r²SCAN run on BeHgGe2As4 (P1) finished: energy of formation = -0.07 eV/atom